{"compound": "h-BN", "space_group": "P63/mmc", "system": "Si on B's site next to a vacancy of N, at the measured lattice, charge -1, spin 1/2, about C2 symmetry, nucleus: B with 2 N at 1.43 to 1.48 Å and 1 Si at 1.96 Å, 1.96 Å from the atom with the most spin, mean of 2 alike", "method": "PBEsol on HSE06 geometries", "isotropic ¹¹B hyperfine coupling a [MHz]": 43.3, "axial ¹¹B hyperfine coupling b (A∥ = a + 2b) [MHz]": 12.3, "quadrupole coupling eQVzz/h of ¹¹B [MHz]": 3.40, "net spin on the atom (in its Voronoi cell) [electrons]": 0.171}
{"compound": "wurtzite GaN", "space_group": "P6_3mc, #186", "system": "Cd-for-Ga substitution paired with a B-for-Ga substitution, charge 0, spin 1/2, about C1 symmetry, nucleus: B with 4 N at 1.61 to 1.67 Å, part of the defect, 1.61 Å from the atom with the most spin", "method": "DD-PBE0 on HSE06 geometries", "isotropic ¹¹B hyperfine coupling a [MHz]": -18.3, "axial ¹¹B hyperfine coupling b (A∥ = a + 2b) [MHz]": 1.87, "net spin on the atom (in its Voronoi cell) [electrons]": -0.010}